a fit to the RPA's screening (on r2SCAN's bands) predicts that cubic In$_2$SiCl$_6$ (space group Fm$\bar{3}$m, no. 225) has an inverse range of the dielectric screening of 1.25 Å⁻¹.

a fit to the RPA's screening (on r2SCAN's bands) gives Ca2BeN2 (space group C2/m) an inverse range of the dielectric screening of 1.32 Å⁻¹.

a fit to the RPA's screening (on r2SCAN's bands) predicts that TlSe-type thallium indium telluride has an inverse range of the dielectric screening of 1.16 Å⁻¹.

a fit to the RPA's screening (on r2SCAN's bands) predicts that rhombohedral BaTl$_2$Te$_2$ (space group R$\bar{3}$m, no. 166) has an inverse range of the dielectric screening of 1.12 Å⁻¹.

a fit to the RPA's screening (on r2SCAN's bands) gives tetragonal Al$_2$LiNaTe$_4$ (space group I$\bar{4}$, no. 82) an inverse range of the dielectric screening of 1.10 Å⁻¹.

a fit to the RPA's screening (on r2SCAN's bands) predicts that GaAlGe2Te2 (space group P21/m) has an inverse range of the dielectric screening of 1.14 Å⁻¹.

a fit to the RPA's screening (on r2SCAN's bands) gives half-Heusler MgLiP (space group F$\bar{4}$3m, no. 216) an inverse range of the dielectric screening of 1.15 Å⁻¹.

a fit to the RPA's screening (on r2SCAN's bands) predicts that MgAl2TiO6 (space group R3) has an inverse range of the dielectric screening of 1.47 Å⁻¹.

a fit to the RPA's screening (on r2SCAN's bands) gives Rb2PoI6 (space group I4/m) an inverse range of the dielectric screening of 1.10 Å⁻¹.

a fit to the RPA's screening (on r2SCAN's bands) predicts that MgSe (space group P4332) has an inverse range of the dielectric screening of 0.98 Å⁻¹.

a fit to the RPA's screening (on r2SCAN's bands) gives CuPN2 (space group I-42d) an inverse range of the dielectric screening of 1.50 Å⁻¹.

a fit to the RPA's screening (on r2SCAN's bands) predicts that orthorhombic ordered Na$_{2.5}$Li$_{0.5}$Sb (space group Pmmn, no. 59) has an inverse range of the dielectric screening of 0.98 Å⁻¹.

a fit to the RPA's screening (on r2SCAN's bands) predicts that cubic ordered Mg$_{0.5}$Cd$_{0.5}$S (space group F$\bar{4}$3m, no. 216) has an inverse range of the dielectric screening of 1.20 Å⁻¹.

a fit to the RPA's screening (on r2SCAN's bands) predicts that tetragonal lithium metaborate (space group I$\bar{4}$2d, no. 122) has an inverse range of the dielectric screening of 1.54 Å⁻¹.

a fit to the RPA's screening (on r2SCAN's bands) gives monoclinic AuCuK$_2$Cl$_6$ (space group C2/m, no. 12) an inverse range of the dielectric screening of 1.08 Å⁻¹.

a fit to the RPA's screening (on r2SCAN's bands) predicts that rock-salt strontium monotelluride (space group Fm$\bar{3}$m, no. 225) has an inverse range of the dielectric screening of 1.16 Å⁻¹.

a fit to the RPA's screening (on r2SCAN's bands) predicts that hexagonal tripotassium arsenide (space group P6$_3$/mmc, no. 194) has an inverse range of the dielectric screening of 1.02 Å⁻¹.

a fit to the RPA's screening (on r2SCAN's bands) gives trigonal Pb$_3$Zn$_3$WO$_{14}$P$_2$ (space group P321, no. 150) an inverse range of the dielectric screening of 1.33 Å⁻¹.

a fit to the RPA's screening (on r2SCAN's bands) predicts that tetragonal CuBaSeF (space group P4/nmm, no. 129) has an inverse range of the dielectric screening of 1.28 Å⁻¹.

a fit to the RPA's screening (on r2SCAN's bands) predicts that tetragonal BaTl$_3$Cl$_5$ (space group I4/mmm, no. 139) has an inverse range of the dielectric screening of 1.22 Å⁻¹.

a fit to the RPA's screening (on r2SCAN's bands) gives monoclinic TaMg$_2$LuN$_4$ (space group P2/c, no. 13) an inverse range of the dielectric screening of 1.42 Å⁻¹.

a fit to the RPA's screening (on r2SCAN's bands) predicts that monoclinic Li$_3$Al$_2$H$_{12}$B (space group P2$_1$/c, no. 14) has an inverse range of the dielectric screening of 1.16 Å⁻¹.

a fit to the RPA's screening (on r2SCAN's bands) gives hexagonal lead dichloride (space group P$\bar{6}$2m, no. 189) an inverse range of the dielectric screening of 1.26 Å⁻¹.

a fit to the RPA's screening (on r2SCAN's bands) gives cubic MgBa$_2$PoO$_6$ (space group Fm$\bar{3}$m, no. 225) an inverse range of the dielectric screening of 1.41 Å⁻¹.

a fit to the RPA's screening (on r2SCAN's bands) gives RaSr2SeBr4 (space group I4/mcm) an inverse range of the dielectric screening of 1.24 Å⁻¹.

a fit to the RPA's screening (on r2SCAN's bands) gives tetragonal AlNaS$_2$ (space group I$\bar{4}$2d, no. 122) an inverse range of the dielectric screening of 1.18 Å⁻¹.